When a Ga atom (in C2H6Ga; bonded to 2 C, and to 2 O of the surface) of the adsorbed product of the step O-H* + GaMe3 → O-GaMe2* + CH4 on hydroxylated anatase TiO2(001), with 4.7 terminal OH per nm² (coverage 0.78 per nm²) is calculated with r2SCAN+rVV10 (remark: the real surface's full reconstruction is left out; the product may have lower forms), the minimum Ga–C bond length is 1.94 Å, the longest Ga–C bond length is 1.95 Å, the minimum adsorbate–substrate bond length d(Ga–O) is 1.97 Å, the maximum Ga–O bond distance to the substrate is 2.05 Å and the z − z(top heavy atom of the adsorbate-free surface) is 1.2 Å.